PET-OMAD-S (machine-learned potential) predicts that La3Pd6Zn2Al(10-10) surface in No. 164 (4.9 Å film) has a γ_surf of 0.99 J m⁻².
DFT (LDA) gives the (0001) surface of Ca3WN3 in P63/m (10.0 Å film) an average DOS within approximately ±0.2 eV of the Fermi level of 0.438 states/eV per atom.
HISS gives Ga3BN3P in No. 156 a calculated maximum gap around the Fermi energy of 2.041 eV and a calculated HOMO-LUMO gap of 2.041 eV.
r2SCAN+SOC predicts that La3AuS6 in P-1 (remark: doubtful) has a hole eff. mass (directional harmonic avg.) of 1.029 mₑ.